Simulation summary

triclinic Y5In3O12 (space group P1) by PBEsol -> static relative permittivity 20
CsCl-type AgY (110), 12.7 Å thick film by r2SCAN -> DOS within ~0.2 eV of EF 0.722 states/eV per atom
trigonal In2GaSc3N6 (space group P31m) by rVV10 -> average electron effective mass 0.19 m0
orthorhombic NbW3 (010) (space group Cmmm), 6.7 Å thick film by PBEsol (remark: doubtful) -> DOS within ~0.2 eV of EF 0.911 states/eV per atom
4H-tin(IV) sulfide, isolated sheet, 2-layer stack by PBEsol+D3(BJ) -> electron affinity (EA) 5.2 eV [measured: SnS2 (P-3m1): electron affinity 4.2 eV]
Na2TaNbO6 (space group P4mm) by HSE06@PBE -> theoretical energy band gap 3.8 eV
orthorhombic titania (010) (space group Pnma), 3.7 Å thick film by PBEsol -> electron affinity (EA) 4.2 eV [measured: TiO2 (rutile, P42/mnm): electron affinity 4 eV]
tetragonal RbK3Se2Br12 (space group P-4m2) by PBEsol+D3(BJ) (remark: doubtful: it includes the strain energy of another functional's geometry) -> K2SeBr6–Rb2SeBr6 mixing energy (Fm-3m endmembers as reference) 0.125 meV atom⁻¹
tetragonal WGeSi (110) (space group I4mm), 6.9 Å thick film by PBEsol -> mean NN distance 2.541 Å, geometric slab thickness excluding atomic radii 5.014 Å, shortest interatomic distance d_min 2.485 Å
orthorhombic Cs2MnS2 (space group Ibam), phosphorus replacing sulfur (PS), 12.5% P-doped by LDA -> theoretical largest spacing between adjacent energy levels near the Fermi level 0.449 eV, theoretical gap between the highest occupied and lowest unoccupied levels 0.017 eV
trigonal ordered Ga0.5Al0.5N (space group P3m1), germanium replacing aluminum (GeAl) (site 2 of 3), 1 in every 12 substituted by PBEsol -> substitutional energy 4.2 eV
MnNi2Si, film, in (110) orientation,, ca. 8 Å thick, outermost manganese exchanged for beryllium by PBE -> DOS within ~0.2 eV of EF 0.547 states/eV per atom, spin polarization near the Fermi level -15.48 %, maximum local spin moment 3.265 μ_B